Formula  Symmetry  System  Theory  Remark  Result
SiCl₄ on Ge(100)-(2×1) bearing an OH–H pair on every dimer in the same-side (non-alternating) arrangement along the row  -  molecular adsorption, coverage 0.78 nm⁻²  rev-vdW-DF2//r2SCAN+rVV10  not checked against measurements; at best metastable, as a reacted form is lower in r2SCAN+rVV10  adsorption energy E_ads (negative = exothermic) -0.49 eV
the reaction IrF6* + H* → IrF5* + HF* on Ir(111)  -  -  rev-vdW-DF2  this method missed its lab check; the saddle is only one stage's, and another may be higher; DFT didn't follow the whole path  E_a relative to separately adsorbed reactants 0.90 eV
SiBr₂Cl(ads) → SiBr₂(ads) + Cl(ads) on Si-terminated NbSi₂(101̄2)  -  -  RPBE//rev-vdW-DF2  not checked against measurements  reaction energy E_rxn, non-interacting separate adsorbates -0.25 eV
gas-phase dissociative electron attachment e⁻ + ZnMe2(thf) → ZnMe(thf) + CH3⁻  -  thf: tetrahydrofuran  r2SCAN-D4//ωB97X-D3(BJ)  not checked against measurements  0 K thermochemical threshold energy 3.10 eV
amorphous InGaZnO4 of low density (5.53 g/cm³)  -  O atom (bonded to 2 In and 2 Zn; 2.64 Å from the defect) at an O vacancy (charge +2; the missing O was bonded to 3 In and 1 Ga; nearest metals Ga at 2.1 Å, In at 2.4 Å, In at 2.4 Å, In at 2.6 Å and In at 3.1 Å)  r2SCAN  such values missed their lab check; a learned potential made the glass; the sign means little, as η is near 1  electric quadrupole coupling constant C_Q of the O-17 nucleus 1.86 MHz; quadrupolar asymmetry parameter η_Q 0.99
c-Si  -  defect pair of a substitutional N dopant and a substitutional Au dopant, charge 0, C3v symmetry, local vibrational mode: the only one, 2-fold degenerate  PBEsol at r2SCAN's lattice  the ground state's spin is unsure; another spin is lower in r2SCAN  harmonic vibrational frequency (64-site supercell, single k-point) 616 cm-1
tin-doped germanium (Fd-3m) with a substitutional dopant concentration of 3.4×10²⁰ cm⁻³ (0.781 at.%)  -  periodic charge-neutral doping, pristine r2SCAN lattice constants, SOC not included, using the L-valley conduction band edge  HSE06 on r2SCAN geometries  not checked against measurements; other states lie between the host-like edges  calculated bandgap from the top of the filled bands to the bottom of the empty bands in the doped cell, on the sampled k-mesh 0.683 eV
F₂Ti  Fm3̄m, no. 225  -  rev-vdW-DF2  not checked against measurements; open d shells are described poorly without a U  enthalpy of formation -2.84 eV per atom
Ru_6 on bare wz-ZnO(101̄0)  -  lowest-energy isomer identified, without surface reaction  r2SCAN+rVV10  this method missed its lab check; rests on an intact structure that is metastable against reacting with the surface  E_b/n relative to isolated adatoms (positive = attractive) 2.04 eV; E_detach (one atom to an isolated adatom) 3.19 eV; energy required to break up into separate 4- and 2-atom clusters on the surface 3.61 eV
a free-standing (110) film of 6 cation layers cut from tetragonal (P42/nmc) HfO2  -  indexed on a 3.6 × 3.6 × 5.2 Å cell, with 1 × (3 O replaced by 2 N) on each face per 26 Å² cell  r2SCAN+rVV10  not checked against measurements; it may have no barrier to the lower form; only metastable  average bond distance in metal layer 1 counting inward from the surface (mean of top and bottom) 2.077 Å; average bond distance in metal layer 2 counting inward from the surface (mean of top and bottom) 2.145 Å; average bond distance in metal layer 3 counting inward from the surface (mean of top and bottom) 2.130 Å
Y–Mo pair (neutral atoms, isolated)  -  lowest-energy electronic solution found  scalar-relativistic r2SCAN  -  highest occupied molecular orbital (HOMO) energy at r = 0.3 Å -2.03 eV; highest occupied molecular orbital (HOMO) energy at r = 0.35 Å -2.73 eV; highest occupied molecular orbital (HOMO) energy at r = 0.4 Å -2.67 eV; highest occupied molecular orbital (HOMO) energy at r = 0.45 Å -2.58 eV; highest occupied molecular orbital (HOMO) energy at r = 0.5 Å -2.84 eV; highest occupied molecular orbital (HOMO) energy at r = 0.6 Å -3.52 eV
the transition state of the gas-phase silylation AlH(CH3)2 + SiH4 → Al(SiH3)(CH3)2 + H2  -  singlet path  ωB97X-D3(BJ)  -  length of the breaking Al–H bond 1.73 Å; Mayer bond order of the breaking Al–H bond 0.52; length of the breaking H–Si bond 1.90 Å; Mayer bond order of the breaking H–Si bond 0.33; r_Al–Si (forming bond) 2.61 Å; Al–Si Mayer bond order (forming bond) 0.52
anatase TiO₂:Sr,Ta (1 Sr and 2 Ta at Ti sites, 16-formula-unit cell)  -  space group C2, lowest-energy configuration sampled, fully relaxed at zero pressure, a ≤ b in the parent anatase frame, single domain, strain held fixed, 0 K  LDA  the same calculation in r2SCAN+rVV10 missed its lab check  dielectric constant along b between fields of ±1 MV/cm 47.6; induced polarization along b at 1 MV/cm (stiffer sense) 4.00 μC cm⁻²; energy storage density at 1 MV/cm along b, in the stiffer direction 1.98 J/cm³; field-induced polarization at 1 MV/cm along b in the softer sense 4.25 μC cm⁻²; stored energy density at 1 MV/cm along the b axis for the softer field polarity 2.16 J/cm³
aq. reaction producing SiH₃(OH) + SiH₄ from H₂O + Si₂H₆  -  1 M undissociated species in pure water, implicit solvent only  DLPNO-CCSD(T)/CBS//B3LYP-D4 plus ωB97M-V/SMD solvation  checked against only a few measurements  change in Gibbs energy on reaction at 25 °C -78.4 kJ mol⁻¹
bare Ru(0001)  -  reaction HfCp(NMe2)3 → C11H22HfN3* + H* (by C-H scission; HfCp(NMe2)3 = (cyclopentadienyl)tris(dimethylamido)hafnium) at a full inhibitor layer of 2,2,6,6-tetramethyl-3,5-heptanedione (enol) (bound by Hthd → C11H19O2* + ½ H2; 1.9 per nm²), less one molecule per cell,, 1.57 nm² cell, gas at 10 Pa  transition-state theory on rev-vdW-DF2//r2SCAN+rVV10  not checked against measurements; assumes that the H is carried off; the inhibitors move aside, over an unknown barrier; with estimated vibrations  log₁₀ of the net reaction rate per surface site (s⁻¹) at 150 °C, side reactions ignored 3.4; log₁₀ of the net reaction rate per surface site (s⁻¹) at 250 °C, side reactions ignored 3.9; log₁₀ of the net reaction rate per surface site (s⁻¹) at 350 °C, side reactions ignored 2.6
an isolated pair of neutral He and Cs atoms  -  lowest electronic state found, spin-unrestricted  scalar-relativistic r2SCAN  -  expectation value of S² at a separation of 0.35 Å 0.75; expectation value of S² at a separation of 0.4 Å 0.75; expectation value of S² at a separation of 0.45 Å 0.75; expectation value of S² at a separation of 0.5 Å 0.75; expectation value of S² at a separation of 0.6 Å 0.75; expectation value of S² at a separation of 0.7 Å 0.76
the reaction CHCHCHCCHCHC* + O* → CCHCHCCHCHC* + OH* on Rh(211)  -  -  harmonic transition-state theory on RPBE//rev-vdW-DF2  -  base-10 logarithm of the per-site forward rate constant in s⁻¹ at 200 °C and unit coverages -3.7; base-10 logarithm of the per-site forward rate constant in s⁻¹ at 300 °C and unit coverages -0.8; base-10 logarithm of the per-site forward rate constant in s⁻¹ at 400 °C and unit coverages 1.2; log10(k_rev/s⁻¹) at 300 °C, per site at unit coverages -6.9
cubic In₂O₃  -  Ru at the In position, charge +2, spin 3/2, on the In site with 6 O at a mean 2.18 Å, about S6 symmetry, nucleus: Ru with 6 O at 1.96 to 1.97 Å, part of the defect and with the most spin  r2SCAN on HSE06 geometries  -  N↑ − N↓ in the atom's Voronoi cell 2.069 electrons
bare α-quartz SiO2(0001), closed by siloxane bridges  -  band of the antisymmetric Si-N stretch of N bonded to two C and two Si (mixed with the skeletal bend at Si bonded to N and three O; motion of the slab's own bonds; one mode per cell) at the reacting site after the step Hf(NEtMe)4 → Hf(NEtMe)3* + NEtMe*, simulation cell of 1.4 nm²  r2SCAN+rVV10  the product may have lower forms; less sure, as it couples to atoms that were held  weight of the assigned motion in the band 24 %
Pt2NiGe  Fmmm  r2SCAN structure, axes a < b < c  PBEsol + Boltzmann transport with a constant mean free path  the same calculation in r2SCAN missed its lab check; the mean Hall coefficient's sign depends on the scattering that is assumed  ordinary Hall effect (OHE) coefficient in a weak a-axis magnetic field at 295 K (negative for electrons) 5.92 ×10⁻¹⁰ m³/C; ordinary R_H (B ∥ b, B → 0, 295 K) 1.20 ×10⁻¹⁰ m³/C; R_H (ordinary, B → 0, B ∥ c, T = 295 K, negative if electron-like) -0.346 ×10⁻¹⁰ m³/C; ordinary Hall coefficient R_0 in the weak-field limit at 295 K, averaged over directions (negative for electron-like carriers) 2.25 ×10⁻¹⁰ m³/C
the reaction chain-C6* → CCCCC* + C* on Ni/Si-terminated NiSi(111)  -  chain-C6: a chain of bare carbon atoms  harmonic transition-state theory on RPBE//rev-vdW-DF2  the surface itself rearranges  lg(k_fwd/s⁻¹) at 200 °C -0.7; lg(k_fwd/s⁻¹) at 300 °C 2.0; lg(k_fwd/s⁻¹) at 400 °C 3.9; log10(k_rev/s⁻¹) at 300 °C, per site at unit coverages 0.7
conversion of Ta(NH₃)I₄* to Ta(NH₂)(HI)I₃* on N-terminated ε-TaN(101̄1)  -  -  r2SCAN+rVV10//rev-vdW-DF2  this method puts whole depositions too far uphill  reaction energy E_rxn, non-interacting separate adsorbates 1.27 eV
OH-terminated amorphous Ta₂O₅ (4.7 OH nm⁻²)  -  bis(ethylcyclopentadienyl)ruthenium adsorbed on a full inhibitor layer of acetylacetone (enol) (bound by Hacac + OH* → C5H7O2* + H2O; 3.1 per nm²), less one molecule per cell,, supercell area of 1.27 nm²  transition-state theory on r2SCAN+rVV10  not checked against measurements; one patch of a glass that a learned potential made; the slab has a lower form; with estimated vibrations  activation energy for molecular desorption from the Arrhenius equation at 250 °C 1.01 eV; log10 of the desorption prefactor of the molecularly adsorbed species in s⁻¹ at 250 °C 18.2; log10(k_des/s⁻¹) for molecular desorption at 150 °C 6.2; log10(k_des/s⁻¹) for molecular desorption at 250 °C 8.6; log10(k_des/s⁻¹) for molecular desorption at 350 °C 10.1
RuAl  Pm-3m  free-standing 0.57 nm diameter [110] nanowire, 8 atoms per repeat, as Al4Ru4, 300 K, current along the wire  RPBE on rescaled r2SCAN geometries  not checked against measurements; functionals differ widely on its moments; its moments gain little, and may vanish with more k-points  ballistic Landauer conductance at μ − E_F = -0.2 eV 1.81 G₀; ballistic Landauer conductance at μ − E_F = -0.1 eV 1.55 G₀; ballistic Landauer conductance at μ − E_F = +0.1 eV 3.25 G₀; ballistic Landauer conductance at μ − E_F = +0.2 eV 3.60 G₀
N_O in orthorhombic Hf₀.₅Zr₀.₅O₂ between TiN(111) electrodes with 5.6 extra O per nm²  -  in orthorhombic Hf₀.₅Zr₀.₅O₂, 4.0 Å from the outermost electrode plane at interface 1, site coordinated by 2 Hf and 1 Zr, 6.3×10¹³ cm⁻²  LAK  one site in one model  electron transfer to the electrode from the defect (QTAIM/Bader), number of electrons -0.39; Bader charge of the N atom -1.73 e
CH3N adsorbed on Ni(111)  -  -  rev-vdW-DF2  this method missed its lab check  formation energy E_f with respect to gaseous CH₄, NH₃ and H₂ 0.43 eV
adsorbate-free (111) surface of CoSi₂ with Si/Co/Si as its top three atomic layers  -  C atom (bonded to 3 H and N; one of 4 alike) of intact adsorbed Hf(NEtMe)4, θ = 0.91 nm⁻²  r2SCAN on r2SCAN+rVV10 geometries  -  Bader charge on C in the ground state 0.30 e; net Bader charge of the core-ionized carbon atom, core-hole charge included -0.83 e; Bader electron gain ΔN of the adsorbate in response to core ionization (overestimates the transferred charge) 0.53; spread of initial-state C 1s binding-energy shifts over like sites (maximum minus minimum) 0.09 eV
amorphous indium gallium zinc oxide with an atomic ratio of In:Ga:Zn = 1:3:6  -  O atom (bonded to 1 Ga and 2 Zn; 1.82 Å from the defect) at an O vacancy holding two H (charge +2; as one H on metal and a hydroxyl; the missing O was bonded to 1 Ga and 3 Zn; nearest metals Ga at 1.7 Å, Zn at 2.0 Å, Zn at 2.1 Å, Zn at 2.4 Å and Ga at 3.3 Å)  LAK on r2SCAN geometries  such values missed their lab check; a learned potential made the glass; includes a lasting rearrangement of the glass; the sign means little, as η is near 1  electric quadrupole coupling constant C_Q of the O-17 nucleus -3.47 MHz
amorphous In-Ga-Zn oxide (In:Ga:Zn = 2:2:1)  -  In atom (bonded to 6 O; 2.63 Å from the defect) at interstitial H (charge +1; as a hydroxyl; nearest metals Ga at 2.3 Å, Ga at 2.3 Å, Zn at 2.4 Å, Zn at 2.5 Å and In at 2.6 Å)  HSE06 on r2SCAN geometries  such values missed their lab check, which had only other elements; a learned potential made the glass; includes a lasting rearrangement of the glass  ¹¹⁵In quadrupolar coupling constant C_Q 358 MHz
Y-doped AlN in the planar-constrained layered hexagonal phase (8.33% overall cation substitution, dopants only in every other (0001) plane)  -  supercell of Al₄₄Y₄N₄₈, σ_ij = 0 for all components  LDA  not checked against measurements  a-axis length 3.327 Å; lattice constant c 4.231 Å
amorphous indium gallium zinc oxide with an atomic ratio of In:Ga:Zn = 1:1:2  -  O atom (neighbours Ga at 1.89 Å (which has 3 O), Zn at 1.98 Å (4 O), Zn at 2.07 Å (4 O), In at 2.27 Å (6 O); 2.43 Å from the defect) at an O vacancy (charge 0; the missing O was bonded to 2 Ga and 1 Zn; nearest metals Ga at 1.4 Å, Ga at 1.4 Å, Zn at 2.1 Å, In at 3.1 Å and Zn at 3.2 Å), spectral broadening 1 eV, measured ZnO peak used as the energy calibration standard  LAK with a full core hole on r2SCAN geometries  such values missed their lab check; a learned potential made the glass  photon energy at which the O K-edge absorption cross section first reaches 0.25 Mb 532.07 eV; O K-edge absorption centroid position in the 528–548 eV window 538.53 eV; E_peak (O K-edge XAS, peak 1 of 2) 533.5 eV; E_peak (O K-edge XAS, 2nd of 2 peaks) 544.7 eV
amorphous Al₂O₃ film on amorphous InGaZnO₄  -  O atom (bonded to 3 Al at 1.78 to 1.84 Å; 2.4 Å from the defect's centre; 5.3 Å into the amorphous Al2O3 from the interface) at an O vacancy (charge 0; 5.1 Å into the amorphous Al2O3 from the interface) in a stack  HSE06 ΔSCF  atoms' shifts narrowly missed their lab check; one small model of the interface; the band offset between the layers probably has the wrong sign  ΔE_B(O 1s) referenced to the average line position inside the a-InGaZnO₄ layer without the defect 0.54 eV